Cr₂GeC MAX phase, (101̄0)-oriented surface
functional: r2SCAN meta-GGA
surface energy γ: 1.60 J/m²

orthorhombic Sr₅NiPd₃Zn (Cmc2₁), (0 4 1)-oriented surface, NM calculation
functional: r2SCAN meta-GGA
surface energy γ: 0.48 J/m²

ZnBe3Se4 (Pmn21), (010) surface
functional: r2SCAN+rVV10
surface energy γ: 0.60 J/m²

MoTe15O48 (R-3), (2-1-13) surface
functional: r2SCAN meta-GGA
surface energy γ: 1.22 J/m²

orthorhombic Sr₂TaN₃ (Cmcm), (0 0 1)-oriented surface
functional: r2SCAN meta-GGA
surface energy γ: 1.14 J/m²

rhombohedral Mg₄Cr₃TiN₈ (R3̄m), (011̄2)-oriented surface
functional: GGA-PBEsol
surface energy γ: 0.99 J/m²

monoclinic Fe₁₂CN₂ (C2/c), (1 1 2)-oriented surface
functional: r2SCAN meta-GGA
surface energy γ: 2.12 J/m²

tetragonal ordered Hf₀.₂Ti₀.₈N (I4/m), (3 1 0)-oriented surface
functional: r2SCAN meta-GGA
surface energy γ: 1.51 J/m²

triclinic GdAgHg₇Cd₃Te₄Se₈ (P1), (1 0 0)-oriented surface
functional: r2SCAN meta-GGA
surface energy γ: 0.16 J/m²

monoclinic Cs₅RbPtTe₂ (Pm), (0 1 1)-oriented surface
functional: r2SCAN+rVV10
surface energy γ: 0.27 J/m²

NbNi6Al (P4/mmm), (111) surface, no spin
functional: r2SCAN meta-GGA
surface energy γ: 2.62 J/m²

GaAlN2 (P-4m2), (201) surface
functional: r2SCAN meta-GGA
remark: may be polar
surface energy γ: 2.41 J/m²

monoclinic Y₂AlGe (P2₁/m), (0 1 2)-oriented surface
functional: r2SCAN meta-GGA
surface energy γ: 1.13 J/m²

triclinic Rh₅Bi₈ (P1̄), (1 0 0)-oriented surface
functional: r2SCAN meta-GGA
surface energy γ: 0.50 J/m²

monoclinic BiAs₃O₉ (Cc), (1 1 1)-oriented surface
functional: r2SCAN meta-GGA
remark: may be polar
surface energy γ: 0.56 J/m²

orthorhombic BiAlO₃ (Pmc2₁), (1 1 0)-oriented surface
functional: r2SCAN meta-GGA
surface energy γ: 0.95 J/m²